First-principles data

Task: estimate the rev-vdW-DF2 result for Ru–F bond scission of RuF* to Ru* + F* over Ru(0001).
Answer: ruthenium-fluorine distance in the activated complex (bond being broken) 2.66 Å, ν_imag of the transition state (magnitude, slab frozen) 146 1/cm, net charge on the adsorbate at the saddle point (Bader partitioning) -0.58 e and ZPE correction to Ea,fwd -0.02 eV